{"compound": "pristine Cu(100)", "system": "reaction MoCl5 → MoCl4* + Cl* at a full inhibitor layer of butanethiol (bound by BuSH → C4H9S* + ½ H2; 5.9 per nm²), less one molecule per cell,, 1.01 nm² cell, gas at 10 Pa", "method": "transition-state theory on r²SCAN+rVV10", "remark": "not checked against measurements; an inhibitor lifts off the surface, over an unknown barrier; from a constrained structure, not a true saddle; includes a rearrangement of the surface; the adsorbed precursor is ionized, so this holds only at about one per cell; the inhibitors move aside, over an unknown barrier; the product can fall back, so it assumes a further step that takes 1 s; the reference layer relaxed to a lower form; the top may be a constrained point on the way into the layer; with estimated vibrations", "lg(r_net / s⁻¹) per site, competing pathways excluded, T = 250 °C": -1.2, "lg(r_net / s⁻¹) per site, competing pathways excluded, T = 400 °C": 1.7, "lg(r_net / s⁻¹) per site, competing pathways excluded, T = 550 °C": 0.2}
{"compound": "bare TiN(100)", "system": "reaction [C4H9S]* + GaCl3 → Cl* + [C4H9S]GaCl2 at a full inhibitor layer of butanethiol (bound by BuSH → C4H9S* + ½ H2; 5.6 per nm²), 1.78 nm² cell, gas at 10 Pa", "method": "transition-state theory on r²SCAN+rVV10", "remark": "not checked against measurements; from a constrained structure, not a true saddle; in the adsorbed product the ligand only bridges to the surface; other bonds change too; the reference layer relaxed to a lower form; the top may be a constrained point on the way into the layer; with estimated vibrations", "lg(r_net / s⁻¹) per site, competing pathways excluded, T = 150 °C": -13.7, "lg(r_net / s⁻¹) per site, competing pathways excluded, T = 250 °C": -11.1, "lg(r_net / s⁻¹) per site, competing pathways excluded, T = 350 °C": -9.4}
{"compound": "pristine Ru(0001)", "system": "reaction [C4H8S]H* + RuO4 → [C4H8S]ORuO2(OH)* at a full inhibitor layer of butanethiol (bound by BuSH → C4H9S* + ½ H2; 5.7 per nm²), 1.57 nm² cell, gas at 10 Pa", "method": "transition-state theory on optB88-vdW//r²SCAN+rVV10", "remark": "not checked against measurements; each molecule is taken to wait as the bound ion; the adsorbed precursor is ionized, so this holds only at about one per cell; with estimated vibrations", "lg(r_net / s⁻¹) per site, competing pathways excluded, T = 350 °C": -1.7}
{"compound": "amorphous SiO2 with 4.1 OH/nm²", "system": "reaction OH* + Si(OH)(OtBu)3 → C12H27O4Si* + H2O (Si(OH)(OtBu)3 = tris(tert-butoxy)(hydroxy)silane) at a full inhibitor layer of (dimethylamino)trimethylsilane (bound by SiMe3(NMe2) + H* → SiC3H9* + C2H7N; 2.8 per nm²), 1.45 nm² cell, gas at 10 Pa", "method": "transition-state theory on HSE06-D3(BJ)//r²SCAN+rVV10", "remark": "not checked against measurements; one patch of a glass that a learned potential made; the slab has a lower form; with estimated vibrations", "lg(r_net / s⁻¹) per site, competing pathways excluded, T = 150 °C": -29.1, "lg(r_net / s⁻¹) per site, competing pathways excluded, T = 250 °C": -24.1, "lg(r_net / s⁻¹) per site, competing pathways excluded, T = 350 °C": -20.8}